Calculated properties

transition-state theory on r2SCAN+rVV10 gives the reaction O-Ti(NMe2)3* + O3 → O-Ti(NMe2)2(NMeCH2-OOOH)* (oxidant's insertion; following O-H* + Ti(NMe2)4 → O-Ti(NMe2)3* + HNMe2; the grafted Ti is bonded to one O of the surface) on hydroxylated anatase TiO2(001) with 4.7 terminal OH/nm² (1.28 nm² supercell) (remark: not checked against measurements; an electron probably moves on adsorption; one determinant describes ozone poorly; the starting surface has a lower form; the surface has already gained unpaired spins) a log10[k(100 °C)/s⁻¹], starting from the adsorbed state of 7.3, a log10[k(200 °C)/s⁻¹], starting from the adsorbed state of 8.4, a log10[k(300 °C)/s⁻¹], starting from the adsorbed state of 9.2 and a log10[k(400 °C)/s⁻¹], starting from the adsorbed state of 9.8. DFT-r2SCAN predicts that interstitial O near the interface of SiO2 on the polar faces of 4H-SiC (model 3) (1.0 Å into the amorphous SiO2 from interface 1, the Si face, (0001), of 4H-SiC against SiO2, bonded to 2 Si at charge 0, bonded to 2 Si at charge -2, Fermi level at the VBM of 4H-SiC, against O2 molecules) (remark: one site in one model; the defect moves or rebonds away from this site; not checked against measurements) has an E_f (q = 0) of -3.64 eV and an E_f (q = -2) of 2.61 eV. r2SCAN+rVV10 gives antipolar Pbca-Hf0.5Zr0.5O2 with 1.56% O-site vacancies that are not charge-compensated (ε_xx = ε_yy = 0% referred to the polar phase's (111) plane, this phase's own lowest-energy orientation, one SQS realization, Hf16Zr16O63) an average volume per cation of 33.29 Å^3 and a mean biaxial stress (tension positive) of 1.0 GPa. r2SCAN+rVV10 predicts that a Mo atom (bonded to 6 F, and to O of the surface) of intact adsorbed MoF6 on amine-functionalized monoclinic HfO2(001) bearing 3.8 bridging NH2 and 3.8 bridging OH groups per square nanometer (surface coverage 0.95 nm⁻²) (remark: the surface is metastable, as it has a lower form; at best metastable, as a reacted form is lower) has a d_min(Mo–F) of 1.84 Å, a longest Mo-F bond distance of 2.09 Å, a Mo–O bond length to the surface of 1.87 Å and a height above the topmost non-hydrogen atom of the adsorbate-free surface of 1.6 Å. B3LYP-D4/C-PCM predicts that the second transition state in the aqueous cleavage of the Zn-O bond of Zn(OH)(H2O)2-OZn(OH)(H2O)2 (a cluster model of an oxide of In, Ga, Zn or Sn, such as IGZO or ITO) by HCl (3 further explicit waters, etchant at 1 mol/L, its parts already together, a path on which the metal first binds the new group; at this point: Zn-O breaks) has a Zn-O bond distance (bond to the leaving group) of 2.554 Å and a magnitude of the imaginary vibrational frequency of 91 cm^-1. DFT-r2SCAN predicts that scandium at the Σ19 (116)[1-10] symmetric tilt boundary of body-centered cubic Mo (area per solute atom of 0.61 nm²) (remark: not checked against measurements) has a FS segregation energy with the solute in its most stable site on either fracture surface, substitutional site in bulk Mo as zero (negative = bound) of -1.76 eV. DFT (LDA) predicts that a bilayer of α-In2Se3-type In2S3 (fourfold side up) on α-In2Se3-type In2S3 (fourfold side down) sliding from AbBcA BaCcB to AbBcA CbAaC stacking (biaxial strain ε = -2%, site order: bottom to top, uppercase = anion) (remark: not checked against measurements) has a 2D elastic tensor component C11 of one layer of 92.4 N/m and a 2D elastic tensor component C12 of one layer of 40.2 N/m. DD-PBE0 on HSE06 geometries gives Sc on Hf's site next to a vacancy of O in HfZrO4 (space group Pc) (polar orthorhombic phase, Hf and Zr in alternate (001) planes, charge +2, spin 1/2, on the O site with 2 Hf and 1 Zr at a mean 2.11 Å, about C1 symmetry, nucleus: Zr with 7 O at 2.09 to 2.22 Å, 2.17 Å from the atom with the most spin) (remark: the isotropic part is numerically unsure by about 3 MHz; the isotropic part lacks core polarization) an isotropic ⁹¹Zr HFCC of 11.9 MHz. PBEsol ΔSCF on r2SCAN+rVV10 geometries gives a surface Ir atom (bonded to 9 Ir, and to C and 2 Co of the adsorbate; level with the adsorbate-free surface's top heavy atom) beside reacted dicobalt hexacarbonyl tert-butylacetylene (split into C10H9Co2O4 (on Ir), 2 × CO (on Ir) and H (on Ir)) on bare Ir(111) (coverage 0.63 per nm²) (remark: its lab check passed, but had no case like this; other products may be lower) an E_B(Ir 4f7/2) (E_F = 0, calibrated to one experimental line) of 60.83 eV and an Ir 4f7/2 binding energy shift relative to the substrate peak of 0.02 eV. one-shot HSE06 on r2SCAN+rVV10 orbitals and geometries gives an unsupported (101) nanosheet comprising 6 cationic layers of t-Hf0.5Zr0.5O2 (P42/nmc) (3.6 × 3.6 × 5.2 Å indexing cell, Hf and Zr planes alternating, bare, 2 Hf replaced by In with 1 O vacancy per 45 Å², dopants in the central layers) (remark: not checked against measurements; the doped film is only metastable; includes a rearrangement of a face) a solution energy per indium atom from bixbyite In2O3, releasing monoclinic HfO2 of 0.517 eV per In. HSE06 (partly with r2SCAN force constants) + T-matrix and Boltzmann transport gives interstitial Al in 4H-SiC (space group P63mc) (4H polytype, charge +1, no free-carrier scattering, averaged over directions) (remark: the same calculation in r2SCAN missed its lab check on dopants that give free carriers; the defect's scattering is probably a little low; rough, as it's largely extrapolated to long waves; from a small supercell, whose images affect the defect strongly) a lattice thermal conductivity at room temperature for a defect concentration of 1 × 10²¹ cm⁻³ of 91.1 W m-1 K-1. harmonic transition-state theory on r2SCAN+rVV10//rev-vdW-DF2 gives the reaction Co(CH3N(CH3)CH2CHN(CH3)CH3)Cl* → CoCl* + CH3N(CH3)CH2CHN(CH3)CH3* on Co(0001) (remark: the same calculation in rev-vdW-DF2 missed its lab check on barriers; a lower minimum than the products' lies just after the saddle; an earlier saddle may be higher) a log10 k_b (s⁻¹ per site, unit coverages) at 300 °C of 5.0. harmonic transition-state theory on optB88-vdW//rev-vdW-DF2 gives bond cleavage in Ta(NH2)I5* yielding Ta(NH2)I4* + I* on ε-TaN(10-11) terminated by N atoms (remark: the same calculation in rev-vdW-DF2 missed its lab check on barriers; no saddle, as the path falls straight to the products) a decadic logarithm of the forward rate coefficient in s⁻¹ at 200 °C of 12.0, a decadic logarithm of the forward rate coefficient in s⁻¹ at 300 °C of 12.1, a decadic logarithm of the forward rate coefficient in s⁻¹ at 400 °C of 12.1 and a log10 k_b (s⁻¹ per site, unit coverages) at 300 °C of -18.4. PBEsol at r2SCAN's lattice gives Ga on Al's site next to N on O's site in α-Al2O3 (space group R-3c) (charge -1, C1 symmetry) an average distance between the defect N atom and 2 neighboring Al atoms of 1.853 Å. r2SCAN molecular dynamics gives the recoil ejection of MgF2 from the surface of MgO(100), initially bare, with O swapped for 2 F at 0.7 nm⁻² (outward normal recoil on the MgF2 moiety as a whole, bridging ligands shared with neighbours included, surface coordination 4 Mg-O/5 F-Mg, Mg 1.41 Å down from the highest atom, 1.41 nm² surface cell, 0 K) (remark: not checked against measurements) an estimated outward kinetic energy of the ejected MgF2 after a recoil of 11.7 eV of 0.41 eV, an estimated outward kinetic energy of the ejected MgF2 after a recoil of 12.54 eV of 1.01 eV and an estimated outward kinetic energy of the ejected MgF2 after a recoil of 19.77 eV of 7.53 eV. transition-state theory on rev-vdW-DF2//r2SCAN+rVV10 predicts that the reaction O-SiH3* + AcOH → O-SiH2(OAc)* + H2 (co-reactant's ligand exchange; following O-H* + SiH3(NiPr2) → O-SiH3* + HNiPr2; the grafted Si is bonded to one O of the surface) on α-cristobalite SiO2(101) with 4.9 single silanols per nm² (1.63 nm² cell) (remark: r2SCAN+rVV10 missed its lab check on barriers) has a common logarithm of the reaction rate in s⁻¹ per open site under 1 Torr of reactant gas at 100 °C of -3.8, a common logarithm of the reaction rate in s⁻¹ per open site under 1 Torr of reactant gas at 200 °C of -3.1, a common logarithm of the reaction rate in s⁻¹ per open site under 1 Torr of reactant gas at 300 °C of -2.6, a common logarithm of the reaction rate in s⁻¹ per open site under 1 Torr of reactant gas at 400 °C of -2.3, a base-10 log of the elementary-step rate constant, in s⁻¹, from the adsorbed initial state at 100 °C of -2.1 and a base-10 log of the elementary-step rate constant, in s⁻¹, from the adsorbed initial state at 200 °C of 0.7. a mean-field microkinetic model on optB88-vdW//rev-vdW-DF2 (worse than guessing on published processes) predicts that thermal ALD of Ni2Si on Ni-terminated δ-Ni2Si(100) (axes b < a < c) from Ni(EtCp)2, then Si3H8 (doses: 10 Pa for 2 s then 100 Pa for 10 s, with 5 s purges) (remark: this model missed its lab check; growth from the precursor alone may be false; the model has no sink for the precursor's carbon, so any that stays limits growth; saturation is unsure, as dense layers rebuild the surface; unlimited, CVD-like growth from an endless supply of gas, off the film's composition, with solid C favoured; the amount may depend on the film's assumed reach; not yet steady) has a net Ni gain per ALD cycle at a substrate temperature of 400 °C of 38 atoms/nm² and a net Si gain per ALD cycle at a substrate temperature of 400 °C of 76 atoms/nm². r2SCAN molecular dynamics gives the As recoil in AlAs (space group F-43m) (4-fold coordinated by Al, 144 atoms in the cell, 0 K, knock-on direction ≈3° from [100] and 52° from an outward bond vector, Al atom 4.3 Å ahead and 1.9 Å off that line, one run with recoil energy 13.1 eV) a primary knock-on atom (PKA) kinetic energy E_k at a simulation time of 6.91 fs of 12.26 eV, a primary knock-on atom (PKA) kinetic energy E_k at a simulation time of 8.91 fs of 11.77 eV, a primary knock-on atom (PKA) kinetic energy E_k at a simulation time of 13.05 fs of 10.58 eV, a primary knock-on atom (PKA) kinetic energy E_k at a simulation time of 19.72 fs of 8.69 eV, a primary knock-on atom (PKA) kinetic energy E_k at a simulation time of 27.12 fs of 7.02 eV and a primary knock-on atom (PKA) kinetic energy E_k at a simulation time of 41.44 fs of 4.73 eV. HSE06 ΔSCF on r2SCAN+rVV10 geometries predicts that an N atom (bonded to 2 C and Zr; one of 2 alike) of intact adsorbed Zr(NMe2)4 on clean (-111)-oriented monoclinic ZrO2 surface (surface coverage 0.75 nm⁻²) (remark: its lab check passed, but had no case like this; at best metastable, as a reacted form is lower) has a N 1s BE (vs. E_vac of the adsorbate-free surface, one-point calibration to experiment) of 402.29 eV. DFT-HSE06 predicts that aluminum at the titanium position next to the oxygen vacancy in tetragonal SrTiO3 (charge +2, spin 1/2, on the O site with 4 Sr and 2 Ti at a mean 2.49 Å, about C1 symmetry, nucleus: O with 1 Al at 1.85 Å, 1 Ti at 2.28 Å and 4 Sr at 2.70 to 2.93 Å, with the most spin, mean of 2 alike) (remark: some of the distortion may be the host's own) has a net p-electron spin within the atom's projector augmented-wave sphere of 0.404 electrons. DFT-HSE06 predicts that a Hf atom (bonded to 5 O at 1.96 to 2.18 Å; 0.7 Å into the amorphous SiO2 from the SiO2/HfO2 interface nearest the channel's upper face) in a stack of HfO2/SiO2 on Si0.75Ge0.25(001) strained to Si (remark: one small model of the interface; the alloy is an ordered stand-in) has a ground-state Hf partial charge from intrinsic atomic orbitals of 1.69 e. ωB97M-V//r2SCAN+rVV10 predicts that Ta(NMe2)5 adsorbed on hydroxylated hexagonal La2O3(0001), with 10.0 OH per nm² (coverage 0.83 per nm², intact) (remark: not checked against measurements; one of several forms of this termination; the surface is metastable, as it has a lower form; a bond of the surface opens) has an energy of adsorption, negative when adsorption is favorable of -1.37 eV. DFT-HSE06 gives Y on Ge's site next to Y on Ge's site in alpha-quartz GeO2 (space group P3121) (charge -1, spin 1/2, about C1 symmetry, nucleus: Y with 7 O at 2.09 to 3.01 Å, part of the defect, 4.74 Å from the atom with the most spin) (remark: this charge is never the stable one; the isotropic part lacks core polarization) a ⁸⁹Y HFC principal value (smallest in magnitude) of -1.19 MHz, an intermediate-magnitude principal value of the ⁸⁹Y hyperfine tensor of -1.21 MHz and a largest-magnitude principal component of A(⁸⁹Y) of -2.43 MHz. DFT-r2SCAN predicts that a Zn atom (bonded to 4 O; to 5 O without the defect; 2.31 Å from the defect) at an O vacancy with one H 2.2 Å away (charge -1; as H on metal; the missing O was bonded to 1 In, 1 Ga and 2 Zn; the metals nearest to the vacant site are Ga at 1.7 Å, Zn at 1.8 Å, Zn at 2.3 Å, In at 2.4 Å and Zn at 2.9 Å) in amorphous InGaZnO4 generated with a cooling rate of 3 K/ps (remark: not checked against measurements; a learned potential made the glass; metals trap two of the electrons, and in HSE06 such forms are almost never as stable as charge +1; without the cell's charged background, about 0.2 eV higher per unit of positive charge; with the core hole its sign may differ) has a Zn 1s binding energy shift in the initial-state approximation, relative to the Zn mean in the pristine film of 0.23 eV and an initial-state Zn 1s core-level binding energy shift relative to the same atom in the defect-free structure of 0.29 eV. RPBE on r2SCAN geometries gives dissolved Ni in ZrC (space group Fm-3m) (rich limits set by the pure elements or spontaneous vacancies, ignoring other compounds) (remark: not checked against measurements) an equilibrium interstitial diffusion activation energy Q in the Zr-rich limit, measured from its lowest-energy site of 3.29 eV and an equilibrium interstitial diffusion activation energy Q in the C-rich limit, measured from its lowest-energy site of 2.41 eV. DFT-HSE06 predicts that aluminum at the silicon position next to the nitrogen vacancy in sinoite (Si2N2O) (lowest-energy configuration for each charge state) (remark: the pair may not be bound; not checked against measurements) has a lowest principal value of the elastic dipole tensor for q = -2, E_F = E_VBM (positive = expansive) of -1.7 eV, an intermediate principal double-force moment of the defect (elastic dipole, positive = expansive), charge -2, Fermi level at the top of the valence band of 10.8 eV and a P_max(q = -2, E_F = E_VBM), largest eigenvalue of the elastic dipole tensor (positive = expansion) of 19.1 eV. RPBE on r2SCAN+rVV10 geometries predicts that a ferroelectric Pca2_1 HfO2(001) film sandwiched between Ti-terminated TiN(111) electrodes under short-circuit conditions (8 cation planes thick, rock-salt TiN strained to fit the film, abrupt single-domain model, polarization counted from cubic fluorite, with 1/2 O removed for each outermost cation at its top interface, polarized toward the top interface) (remark: not checked against measurements) has a through-thickness electric field in the film (positive along P, negative against it) of -3.4 MV/cm. G0W0@ωB97X-D3(BJ)//ωB97X-D3(BJ) gives gaseous Mn(EtCp) (name: (ethylcyclopentadienyl)manganese) (remark: not checked against measurements) a binding energy of occupied level 13, counted from the highest, with levels of like energy grouped of 13.0 eV, a binding energy of occupied level 14, counted from the highest, with levels of like energy grouped of 13.2 eV, a binding energy of occupied level 15, counted from the highest, with levels of like energy grouped of 13.3 eV, a binding energy of occupied level 16, counted from the highest, with levels of like energy grouped of 13.6 eV, a binding energy of occupied level 17, counted from the highest, with levels of like energy grouped of 13.6 eV and a binding energy of occupied level 18, counted from the highest, with levels of like energy grouped of 13.7 eV. r2SCAN ΔSCF gives a Zn atom (with a share of the trapped electrons; neighbours O at 1.93 and 1.97 Å; nearest metal Zn at 2.37 Å; 1.53 Å from the defect) at an O vacancy with one H 3.2 Å away (charge -1; as H on metal; the missing O was bonded to 4 Zn; the metals nearest to the vacant site are Zn at 1.5 Å, Zn at 1.6 Å, Zn at 2.0 Å, Zn at 2.7 Å and Zn at 3.2 Å) in amorphous oxide of In and Zn in the atomic ratio 1:3 (remark: not checked against measurements; a learned potential made the glass; it may ionize in a larger cell; metals trap two of the electrons, and in HSE06 such forms are almost never as stable as charge +1; without the cell's charged background, about 0.2 eV higher per unit of positive charge) an E_B(Zn 2p) − ⟨E_B(Zn 2p, defect-free film)⟩ of 0.20 eV. r2SCAN with half a core hole gives an O atom (neighbours Ga at 1.84 Å (which has 4 O), Ga at 1.90 Å (5 O), Ga at 2.00 Å (5 O)) in amorphous oxide of In and Ga in the atomic ratio 1:5 (defect-free, melt-quenched sample 2, broadened by 1 eV, energy scale aligned to the experimental peak of ZnO) (remark: not checked against measurements; a learned potential made the glass) an oxygen K-edge photoabsorption cross section at peak 1 of 3 of 1.28 Mb, an absolute height of the 2nd of 3 peaks in the oxygen K-edge absorption spectrum of 0.98 Mb and an O K-edge absorption cross section at the 3rd of 3 peaks of 0.96 Mb. G0W0@ωB97X-D3(BJ)//ωB97X-D3(BJ) predicts that gaseous SiMe2(NH2)2 (name: diaminodimethylsilane) has a binding energy of occupied level 7, counted from the highest, with levels of like energy grouped of 14.3 eV, a binding energy of occupied level 8, counted from the highest, with levels of like energy grouped of 14.5 eV, a binding energy of occupied level 9, counted from the highest, with levels of like energy grouped of 16.5 eV and a binding energy of occupied level 10, counted from the highest, with levels of like energy grouped of 17.1 eV. binary-encounter-Bethe (BEB) theory on G0W0 levels//ωB97X-D3(BJ) gives gaseous GeF(NH2)2 (name: diamidofluorogermanium) (remark: this method missed its lab check) a peak total electron-impact ionisation cross-section of 9.89 Å².